Calculated properties

Calculations on Hf2NbMoC4 [R3m] with r2SCAN yield a mean density of states in a window of roughly ±0.2 eV centred on EF of 0.301 states/eV per atom. With HSE06, we obtain for LaPdZnGe2 (100) [I-4m2] (slab thickness = 4.2 Å) a mean density of states in a window of roughly ±0.2 eV centred on EF of 0.270 states/eV per atom. With LDA, we obtain for the (110) surface of PdAuSn [I4mm] (12.5 Å film) a mean density of states in a window of roughly ±0.2 eV centred on EF of 0.320 states/eV per atom. Calculations on a (010) film of BaRh2In5 (about 8 Å thick (on the ordered crystal's own axes), with Mg for the outermost In) with PBEsol (remark: doubtful) yield a mean density of states in a window of roughly ±0.2 eV centred on EF of 0.638 states/eV per atom. With SOGGA, we obtain for CaZrP2 (11-20) [R3m] (slab thickness = 9.4 Å) a mean density of states in a window of roughly ±0.2 eV centred on EF of 0.249 states/eV per atom. With r2SCAN, we obtain for L12 Ni3Ge (311) [Pm-3m] (slab thickness = 5.3 Å) a mean density of states in a window of roughly ±0.2 eV centred on EF of 0.976 states/eV per atom. With HSE06, we obtain for the (10-10) surface of Nb2V3Fe [P63/mmc] (8.6 Å film) a mean density of states in a window of roughly ±0.2 eV centred on EF of 0.771 states/eV per atom. With PBEsol+SOC, we obtain for a (001) film of TaNb2 (about 10 Å thick, with Hf for the outermost Nb) (remark: doubtful) a mean density of states in a window of roughly ±0.2 eV centred on EF of 1.225 states/eV per atom. Calculations on the (100) surface of Sc5SiS5 [C2/m] (16.5 Å film) with BEEF-vdW yield a mean density of states in a window of roughly ±0.2 eV centred on EF of 0.346 states/eV per atom. With WC, we obtain for NbMoPt4 (110) [Pmmm] (slab thickness = 6.8 Å) a mean density of states in a window of roughly ±0.2 eV centred on EF of 0.772 states/eV per atom. Calculations on MoCr (110) [Pm-3m] (slab thickness = 10.5 Å) with PBEsol yield a mean density of states in a window of roughly ±0.2 eV centred on EF of 0.971 states/eV per atom. Calculations on MgNiIn (100) [Pnma] (slab thickness = 17.0 Å) with r2SCAN yield a mean density of states in a window of roughly ±0.2 eV centred on EF of 0.536 states/eV per atom.